DFT results

Formula, Case, Method, Remark, "Minimum segregation energy over all sites, relative to a substitutional site in bulk Mo (negative if bound) [eV]"
"Al at the Mo/TiN coincidence phase boundary, (110) plane of Mo against the Ti-terminated (111) plane of TiN", "one impurity atom per 0.98 nm², near-coincidence match of 14:13 surface cells, in-plane rotation 0.8°, misfit accommodated by straining TiN 0.2% and -2.7%", RPBE, "not checked against measurements; an idealized interface, with no sites tried inside the TiN", -0.12
Sn solute at the Σ11 (332)/[1-10] symmetrical tilt grain boundary of bcc Mo, 1 solute atom per 0.93 nm², r2SCAN, this method missed its lab check, -0.74